First-principles data

Formula & Symmetry & Case & Functional & Remark & Work function [eV] \\
\hline
La2IrPd & P21/m & (010) surface, 6.5 Å film & N12 & - & 2.77 \\
Ga$_2$Ni$_2$Ca & P4/nmm, tetragonal & (100) face, film 4.1 angstroms in thickness & r2SCAN & doubtful & 2.73 \\
TaSc$_8$ & I4/mmm, tetragonal & (001) face, film 4.5 angstroms in thickness & HSE03 & - & 2.96 \\
Pt$_2$MnTa & I4/mmm, tetragonal & (100) face, film 5.8 angstroms in thickness & BEEF-vdW & - & 4.83 \\
In$_2$Mg$_6$N & Fm$\bar{3}$m, cubic & (111) face, film 20.4 angstroms in thickness & vdW-DF3-opt1 & - & 3.99 \\
ordered Hf$_{0.5}$Zr$_{0.5}$STe & - & 2D form & SCAN+rVV10 & - & 5.07 \\
SnHf$_2$ & - & slab cut parallel to the (001) plane, roughly 14 angstroms thick & TM & - & 3.97 \\
Y3Pt2Ga4 & C2/m & (110) surface, 7.9 Å film & mTASK & - & 3.26 \\
MoW$_4$Nb & C2/m, monoclinic & (100) face, film 15.5 angstroms in thickness & PBEsol & - & 4.34 \\
GaCoSc$_2$ & - & slab cut parallel to the (110) plane, thickness ≈ 9 Å, Ru substituted for the outermost Ga & HSEsol & doubtful & 3.75 \\
Ru2AuAl3 & P4/mmm & (110) surface, 10.9 Å film & LDA & - & 5.02 \\
CuBaO$_2$ & P3$_1$21, trigonal & (10$\bar{1}$0) face, film 16.3 angstroms in thickness & HSE06 & - & 3.95 \\